## an N vacancy near the interface of Al2SiO5 on GaN(0001), 1.5 Å into the GaN from interface 1, the Ga face, (0001), of GaN against Al2SiO5
TASK results
remark: one site in one model; the defect moves or rebonds away from this site; includes a wider rearrangement of the stack; the same calculation in HSE06 missed its lab check
Fermi level position above the GaN VBM where the stable charge state changes between +3 and +1: 2.12 eV

## C_N substitutional defect near the SiO2/GaN interface, polar-face model, 3.9 Å into the GaN from interface 1, the Ga face, (0001), of GaN against SiO2
TASK results
remark: one site in one model; one charge is only metastable; the same calculation in HSE06 missed its lab check
Fermi level position above the GaN VBM where the stable charge state changes between +1 and 0: -0.15 eV